r2SCAN meta-GGA gives RuSi [#221] (under equibiaxial tensile strain in the (111) plane, relaxed along the normal) (remark: past the first instability in r2SCAN) an interatomic distance of the most elongated Ru-Si neighbor pair at 6% applied biaxial strain of 2.646 Å, an interatomic distance of the most elongated Ru-Si neighbor pair at 8% applied biaxial strain of 2.689 Å, an interatomic distance of the most elongated Ru-Si neighbor pair at 10% applied biaxial strain of 2.733 Å, an interatomic distance of the most elongated Ru-Si neighbor pair at 12% applied biaxial strain of 2.777 Å, an interatomic distance of the most elongated Ru-Si neighbor pair at 14% applied biaxial strain of 2.822 Å and an interatomic distance of the most elongated Ru-Si neighbor pair at 16% applied biaxial strain of 2.867 Å.